Calculated properties

Li2BeSnSe4 [I-4], at 0.5 GPa by DFT-HSE06 => V/N 22.6 Å³ per atom
Bi2AlS4I [C2/m, monoclinic], -1% biaxial strain in the (001) plane by DFT-r2SCAN => median energy of optical excitations 4.319 eV, energy difference ΔE with respect to the unstrained lattice 1.451 meV per atom, half-trace of the in-plane stress tensor (compression negative) -0.836 GPa
CaGeSe2O8 [R-3m, rhombohedral], on the lattice of CaGeS2O8 by DFT-r2SCAN => average nearest-neighbour interatomic distance 1.748 Å, Se-site bond length averaged over the 4 nearest neighbours 1.643 Å
NaTlO [Pmmn] by DFT-HSE06 (remark: doubtful: it relaxed to a cell whose proportions differ from the given one's by over 8%) => V/N 21.0 Å³ per atom